DFT results

formula	space group	theory	remark	formation energy from the elements [eV per atom]
Al3P2As	I-4m2	PET-MAD-S 1.6 (machine-learned potential)	-	-0.69
InGaBP$_3$	Imm2, No. 44	revTPSS	doubtful: it includes the strain energy of another functional's geometry	-0.02
NbVCN	P3m1, No. 156	r²SCAN	-	-0.74
W$_2$IrCu	Pmm2, No. 25	GGA-PBE	doubtful: it includes the strain energy of another functional's geometry	0.03